First-principles data

When the first transition state in the aqueous cleavage of the Si-O bond of Si(OH)F2-OH by water (helped by H3PO4) (3 further explicit waters, etchant at 1 mol/L, associative path; at this point: Si-O forms) is calculated with B3LYP-D4/C-PCM, the interatomic distance r(Si-O) for the bond to the departing group is 1.625 Å, the imag. freq. (abs. value) is 142 cm-1, the silicon–oxygen separation along the forming bond is 2.223 Å and the forming bond–leaving group bond angle is 87 °.
When the surface reaction NH3* + I* → NH2* + HI* on an Mo/Si-terminated tetragonal MoSi2(110) slab is calculated with r²SCAN+rVV10//rev-vdW-DF2 (remark: the same calculation in rev-vdW-DF2 missed its lab check), the E_act vs. separately adsorbed reactants is 1.75 eV.
We ran DD-PBE0 on HSE06 geometries on the (Zn_{Al} + V_{N}) complex in AlN (charge -1, spin 1/2, about Cs symmetry, nucleus: Al with 4 N at 1.87 to 1.90 Å, 5.9 Å from the atom with the most spin, mean of 2 alike) (remark: the isotropic part lacks core polarization) and found that its ²⁷Al Fermi contact coupling A_iso is 13.0 MHz and its ²⁷Al anisotropic hyperfine constant b (A∥ = a + 2b) is 1.17 MHz.
When an N atom (in C10H31N5Ta; bonded to 2 C and Ta; one of 4 alike) of reacted Ta(NMe2)5 (turned into C10H31N5Ta (with H from the slab, on Hf and O)) on hydroxylated monoclinic HfO2(-111), with 2.3 terminal OH and 2.3 bridging OH per nm² (coverage 0.76 per nm²) is calculated with r²SCAN ΔSCF on r²SCAN+rVV10 geometries (remark: not checked against measurements; other products may be lower), the shift of the N 1s binding energy relative to N bonded to 2 C and Ta in gaseous Ta(NMe2)5, mean over 5 alike atoms is -0.58 eV, the initial-state contribution to the N 1s core-level binding-energy shift relative to N bonded to 2 C and Ta in gaseous Ta(NMe2)5, averaged over 5 such atoms is 0.40 eV and the ΔE_FS, final-state part of the N 1s CLS referenced to N bound to 2 C and Ta in gaseous Ta(N(CH3)2)5, mean of 5 such atoms is -0.98 eV.
When B on Si's site next to Sc on Si's site in 4H-SiC (P63mc) (4H polytype, charge 0, C1 symmetry) is calculated with PBEsol at r²SCAN's lattice, the average distance between the defect B atom and 2 neighboring C atoms is 1.643 Å.
When Zn at the Σ5 (310)[001] symmetric tilt boundary in body-centred cubic Mo (sitting substitutionally on Mo positions, solute excess counted as 1.27 solute atoms per nm²) is calculated with DFT (r2SCAN), the minimum Zn–Mo separation is 2.57 Å, the Bader-analysis charge state of the zinc solute (negative = electrons gained) is -0.26 e and the change in grain boundary normal expansion with respect to the clean boundary is -0.01 Å.
We ran DLPNO-CCSD(T)/CBS//B3LYP-D4 plus ωB97M-V/SMD solvation on the aqueous cleavage of the Si-O bond of Si(OSiH3)F2-OSiH3 (a cluster model of SiO2) by F⁻ (2 further explicit waters, etchant at 1 mol/L, associative path) (remark: this method missed its lab check) and found that its product-complex free energy at 25 °C, referenced to the free reactants is -11.0 kJ mol⁻¹.
When I-adsorbed Ge(100) (θ = 12.5 I/nm², clean starting surface: p(2×2), buckled dimers) (1.28 nm^2 surface supercell) is calculated with r²SCAN+rVV10 (remark: a lower structure may exist; a rebuilt layer, which a real surface needn't reach; from a provisional projection), the ICOHP_avg before modification (unbroken backbonds to Ge neighbors, lifted surface Ge coordinated to 2 added I) is -4.65 eV and the avg. ICOHP, intact back bonds to Ge (modified surface, lifted surface Ge bonded to 2 added I) is -4.16 eV.
When S_{Si} in zincblende Si0.5Ge0.5 (an ordered alloy, charge +1, spin 1/2, about Td symmetry, nucleus: Ge with 4 Si at 2.40 Å, 6.69 Å from the atom with the most spin, mean of 12 alike) is calculated with PBEsol on HSE06 geometries (remark: the isotropic part lacks core polarization), the isotropic ⁷³Ge hyperfine constant is -3.67 MHz and the b(⁷³Ge) (hyperfine tensor with A∥ = a + 2b) is -0.01 MHz.
We ran PBEsol on rescaled r²SCAN geometries on nitrogen trapped by the aluminum vacancy in Ni3Al (Pm-3m, #221) (N coordinated to 5 Ni, one Ni atom shifted from its own site onto the Al sublattice) (remark: not checked against measurements; run without spin, though r2SCAN would give the crystal moments) and found that its interstitial N–vacancy binding energy without zero-point correction (positive = attractive) is 0.54 eV and its zero-point-corrected vacancy binding energy E_bind of interstitial N (ZPE from r2SCAN, positive when binding is favorable) is 0.55 eV.
When N on O's site in HfSiO4 (I41/amd) (net spin 2 μB at charge +3 and 1 μB at charge +2, in a metastable form at charge +2) is calculated with HISS (remark: one charge is never the lowest (negative U); the same atoms are lower as another defect; the spin is unsure; this method missed its lab check), the triple donor level (3+/2+) above E_v is 2.22 eV and the triple donor level (3+/2+) below E_c is 5.98 eV.
When substitutional Si replacing one Ti atom at a depth of 2.2 Å beneath the TiN(100) surface is calculated with r²SCAN+rVV10 on rescaled rev-vdW-DF2 geometries (remark: the same calculation in rev-vdW-DF2 missed its lab check on pure metals; run without spin, though it may be magnetic), the Si-for-Ti substitution energy vs. solid silicon and titanium is 4.26 eV.
We ran HSE06 (relaxed in HSE06) on Cl_i defect in amorphous In-Ga oxide, cation ratio In:Ga = 2:1 (site-averaged value) (remark: a learned potential made the glass; not checked against measurements; a lower hop is often missed; one hop doesn't show how mobile it is; the sites that gave a value needn't be typical) and found that its smallest single-hop migration energy barrier for Cl at charge -1 is 1.28 eV.
We ran transition-state theory on r²SCAN+rVV10 on a lone Zr ad-atom on Nb(110) (remark: this method missed its lab check on barriers) and found that its rate constant k_hop(25 °C) per path, easiest direction is 3.6e+09 s⁻¹, its rate constant k_hop(100 °C) per path, easiest direction is 1.2e+10 s⁻¹ and its rate constant k_hop(250 °C) per path, easiest direction is 4.8e+10 s⁻¹.
When the reaction PH3(g) + CH3* → PH2* + CH4(g) (exchange with a surface group; the molecule's H atom bonds to the surface group's C atom, and the rest of the molecule stays on the surface) at a surface Ga atom on otherwise clean GaP(110) (with H bonded to a neighboring P, cell area 1.25 nm²) is calculated with HSE06-D3(BJ)//r²SCAN+rVV10 (remark: its k-points omit Γ, so the gap may be too wide), the slab LUMO energy relative to vacuum after the reaction step (any gaseous product removed) is -3.63 eV.
We ran r²SCAN+rVV10 on a surface Ni atom (bonded to 4 Si, and to 2 C of the adsorbate; 0.2 Å above the adsorbate-free surface's top heavy atom) beside reacted Pt(MeCp)Me3 (split into C2H6Pt (on Ni and Si), C6H7 (on Ni and Si) and CH3 (on Si)) on pristine NiSi(010) in the Pnma setting with b as the smallest lattice parameter (surface coverage 0.89 nm⁻²) (remark: the thin slab distorts; the surface is metastable, as it has a lower form; other products may be lower) and found that its min. Ni-Si bond distance is 2.22 Å, its length of the longest nickel–silicon bond is 2.35 Å, its length of the shortest nickel–carbon bond to the adsorbate is 2.22 Å and its d_max(Ni–C) to the adsorbate is 2.33 Å.